Calculated properties

Be-substituted wurtzite Zn$_{0.67}$Mg$_{0.33}$O (8.33% cation-site substitution) (fully relaxed, single Zn$_{28}$Mg$_{16}$Be$_{4}$O$_{48}$ SQS, single domain) was studied in r2SCAN+rVV10, where its clamped-ion piezoelectric constant e33 equals -0.47 C/m², its internal-strain part of the piezoelectric constant e33 equals 1.94 C/m² and its clamped-ion elastic constant C33 equals 305 GPa.
Within B3LYP-D4/C-PCM, the first intermediate in the aqueous cleavage of the Si-O bond of Si(NHSiH3)(OSiH3)(OH)-OSiH3 (a cluster model of silicon oxynitride) by HF2⁻ (3 further explicit waters, etchant at 1 mol/L, associative path; at this point: adduct) is found to have a Si-O distance (bond to the leaving group) of 1.790 Å, a Si-F distance (new bond) of 1.736 Å and an angle between the new bond and the bond to the leaving group of 179 degrees.